First-principles data

Formula & Symmetry & Theory & Result \\
\hline
LiHg$_2$SbF$_6$ & P1, triclinic & r2SCAN & magnetization M 0.00 μB per atom \\
NaAlBrCl$_3$ & Cm, monoclinic & r2SCAN+rVV10 & computed band gap 5.07 eV \\